First-principles data

With r2SCAN, we obtain for Pb2Sn3O8 [C2/m] a ΔEf of -1.68 eV per atom. Calculations on Al2CF2 [R-3m] with SevenNet-l3i5+D3(BJ) (machine-learned potential) (remark: doubtful: it relaxed to a cell whose proportions differ from the given one's by over 8%) yield a ΔEf of -1.69 eV per atom. Calculations on BiTlF6 [R-3] with PBEsol (remark: doubtful: it relaxed to a cell whose proportions differ from the given one's by over 8%) yield a ΔEf of -2.09 eV per atom. With MACE-MPA-0 (machine-learned potential), we obtain for ScTi3N4 [P6_3/mmc] a ΔEf of -1.80 eV per atom. With PBEsol, we obtain for MgCdZn2TeSe3 [Pm] a ΔEf of -0.65 eV per atom. Calculations on SrBF5 [Pmn21] with AM05 (remark: doubtful: it includes the strain energy of another functional's geometry) yield a ΔEf of -3.27 eV per atom. With PBEsol, we obtain for Hg5Cd2Te7 [R-3m] a ΔEf of -0.12 eV per atom. With optB86b-vdW, we obtain for Ca2Zn4AlSn3 [C222] (remark: doubtful: it includes the strain energy of another functional's geometry) a ΔEf of -0.30 eV per atom.